compound & system & method & nearest-neighbour C_ads–Rh_surf distance [Å] \\
\hline
atomic C adsorbed on Rh(111) precovered with 9.9 CO per nm² & 1.01 nm² cell & rev-vdW-DF2 & 1.89 \\